We ran vdW-DF2 on CrCdTlCl6 (space group P312, no. 149) and found that its directionally averaged hole effective mass (harmonic mean) is 3.590 mₑ and its largest single-site spin moment (m_max) is 2.760 Bohr magnetons.